First-principles data

## PtAu2ZrO5 (Pnma)
r2SCAN+rVV10 results
calculated least direct gap: 1.01 eV

## LiLa3HfTiO9 (P-1), (11-4) surface
DFT-r2SCAN results
surface energy: 1.2 J/m2

## Hg2SnSe2 (R-3m), nonmagnetic calculation
r2SCAN+rVV10 results
energy of formation: -0.3 eV/atom

## CuNiFeS4 (Imma)
r2SCAN+rVV10 results
density: 4.51 g/cm³
cohesive energy: 4.15 eV/atom
states at Fermi level: 0.404 per eV per atom

## Y2FeRuC2 (P42/mcm)
DFT-PBEsol results
bulk modulus: 149 GPa

## BiTeS4 (C2/m)
r2SCAN+rVV10 results
calculated band gap: 0.9 eV

## PtAu2CrO6 (Cmcm)
r2SCAN+U results
energy of formation: -0.8 eV/atom

## Na3Sr5Nb4V4O24 (C2)
DFT-r2SCAN results
density: 5.06 g/cm³
cohesive energy: 6.06 eV/atom
states at Fermi level: 0.083 per eV per atom